When an unsupported (001) film with a thickness of 2.34 nm, made of TiSi₂ (space group Fddd) (slab of 11 atomic planes, indexed with a shortest and c longest) is calculated with RPBE on rescaled r2SCAN geometries, the density of states at the Fermi level is 0.485 states/(eV atom).

When the gas-phase DEA channel Ru(CO)₄(PF₃) + e⁻ → Ru(CO)₃(PF₃)⁻ + CO is calculated with PBE0-D3(BJ)//ωB97X-D3(BJ) (remark: not checked against measurements), the thermochemical threshold energy at 0 K is -0.59 eV.